DFT results

Formula; Symmetry; System; Method; Remark; Result
Sr2CuZn4Ge3; P-4m2; -; r2SCAN meta-GGA; -; "shear modulus 29.3 GPa; A^U 0.53"
Gd2AuAl6Si4; R-3m; 197Au Mössbauer spectrum; r2SCAN meta-GGA; -; "Mössbauer quadrupole splitting of gold 0.82 mm/s; gold electric field gradient (Vzz) 7.75 ×10²¹ V/m²; η of the EFG at Au 0.00"
SrAl2S4; Fddd; Mn on Al's site, site 32h at 0.08 0.3 0.25, in the growth that favours it most; r2SCAN with HSE06 band edges; further charges may be stable; "ΔEf(q = +3) with the Fermi energy at the VBM 0.30 eV; ΔEf(q = +2) with the Fermi energy at the VBM -0.22 eV; ΔEf(q = +1) with the Fermi energy at the VBM -0.35 eV; ΔEf(q = 0) with the Fermi energy at the VBM 0.67 eV"
TlTi2Cl6; C2/m; -; r2SCAN+U+rVV10 shifted to the HSE06 gap; -; theoretical maximum power conversion efficiency of a 0.5 μm thick solar cell from direct absorption 24.5 %
orthorhombic LaInO3; Pnma; Mg at the In position, at the allowed chemical potentials that minimize its formation energy; r2SCAN with HSE06 band edges; -; formation energy (EF = Eg/2) 0.10 eV
MoBr3Cl; C2/m; -; r2SCAN meta-GGA; -; Curie-Weiss temperature θCW 147 K
orthorhombic LaScO3(100) deposited on tetragonal Pb2ZrTiO6(100) [perovskite (110)]; -; -; r2SCAN+rVV10; -; "work of separation per unit area 2.58 J m⁻²; interface dipole Δ 0.70 eV"
Ca2Pd3Au4; Fmmm; -; r2SCAN meta-GGA; -; "gold electric field gradient (Vzz) -17.8 ×10²¹ V/m²; η of the EFG at Au 0.53"
Hf2Mn; P-3m1; -; r2SCAN meta-GGA; -; "Néel transition temperature 638 K; mean-field critical temperature 726 K; Curie-Weiss temperature θCW 111 K; magnon bandwidth W 229 meV; largest spin-wave velocity 63 km s⁻¹"
InO; I4/mmm; Cl at the O position, at the allowed chemical potentials that minimize its formation energy; r2SCAN with HSE06 band edges; -; ΔEf(q = +1) with the Fermi energy at the VBM 0.23 eV
marcasite-type NiSb2(010) contact to orthorhombic BaAu2P4(001); -; -; r2SCAN+rVV10 with HSE06 band edges; this method failed a lab check: a barrier's change between two metals on one substrate; "ΦBn 0.51 eV; ΦBp 0.24 eV"
BaAgB9O15; R3c; absolute temperature 300 K; r2SCAN meta-GGA; -; "percentage contribution of four-phonon processes to the scattering of heat-carrying phonons 9; percentage contribution of tunneling to thermal conductivity 31"
LiBaGe2; Pnma; -; r2SCAN + SOC; The undoped crystal's own electrons and holes change the coefficient by 10 μV/K or more up to 10²¹ per cm³ at 300 K, up to 10²¹ at 600 K and up to 10²¹ at 900 K, and the second set's often at heavier doping and lower temperature too. Those values hang on the overlap, and on giving electrons and holes the same relaxation time. r2SCAN can close a real gap. HSE06 gives these bands no gap; intrinsic b-axis thermopower at room temperature -2 μV K⁻¹
LaNb7O19; P321; positive charge carriers (holes); HSE06 + SOC; -; "Seebeck coefficient at 600 K and a carrier concentration of 1e+18 cm⁻³ 656 μV K⁻¹; Seebeck coefficient at 600 K and a carrier concentration of 1e+19 cm⁻³ 458 μV K⁻¹; Seebeck coefficient at 600 K and a carrier concentration of 1e+20 cm⁻³ 262 μV K⁻¹; Seebeck coefficient at 600 K and a carrier concentration of 1e+21 cm⁻³ 82 μV K⁻¹"
Na3MnRh3S8; R-3m; -; r2SCAN + SOC; -; "magneto-crystalline anisotropy energy density K_MCA 0.014 MJ/m³; magnetocrystalline anisotropy (MCA) 0.024 meV per magnetic atom"
Li8PbO6; R-3; interstitial Pb, in the growth that favours it most; r2SCAN with HSE06 band edges; -; formation energy (EF = Eg/2) 3.08 eV
Ba4TiN4; P-1; La at the Ba position, Wyckoff position 2i (0.21, 0.01, 0.06), chemical potentials set by the decomposition products; r2SCAN with HSE06 band edges; further charges may be stable; "ΔEf(q = +1) with the Fermi energy at the VBM -0.85 eV; ΔEf(q = 0) with the Fermi energy at the VBM 0.81 eV"
VPt2Au; P4/mmm; -; r2SCAN meta-GGA; -; "η of the EFG at V 0.36; platinum electric field gradient (Vzz) 10.3 ×10²¹ V/m²; η of the EFG at Pt 0.45"
trigonal GeO2(10-11) on sillenite Bi12GeO20(100); -; -; r2SCAN+rVV10 with HSE06 band edges; this method missed its lab check; conduction band offset of GeO2 with respect to Bi12GeO20 0.41 eV
SnSb3(PO4)4; Pm; -; r2SCAN meta-GGA; -; CBM effective mass 6.70 m_e
ordered ZnSnSb1.5As0.5; C2; -; r2SCAN+rVV10; -; "one-dimensional r.m.s. amplitude of vibration of zinc atoms at 0 K 0.050 angstrom; one-dimensional r.m.s. amplitude of vibration of tin atoms at 0 K 0.040 angstrom; one-dimensional r.m.s. amplitude of vibration of antimony atoms at 0 K 0.040 angstrom; one-dimensional r.m.s. amplitude of vibration of arsenic atoms at 0 K 0.043 angstrom"
SnGe2Se3; P3m1; -; r2SCAN+rVV10; -; "root mean square atomic displacement (Sn, ∥ c, 298 K) 0.117 angstrom; u_rms of Sn perpendicular to c at 298 K 0.106 angstrom; root mean square atomic displacement (Ge, ∥ c, 298 K) 0.109 angstrom; u_rms of Ge perpendicular to c at 298 K 0.119 angstrom; root mean square atomic displacement (Se, ∥ c, 298 K) 0.111 angstrom; u_rms of Se perpendicular to c at 298 K 0.097 angstrom"
V2MnNi9; P4/mmm; -; r2SCAN + SOC; -; "magneto-crystalline anisotropy energy density K_MCA -0.12 MJ/m³; magnetocrystalline anisotropy (MCA) -0.098 meV per magnetic atom"
TiGe2O6; C2/c; Nb at the Ti position, at the allowed chemical potentials that minimize its formation energy; r2SCAN with HSE06 band edges; further charges may be stable; formation energy (EF = Eg/2) -0.90 eV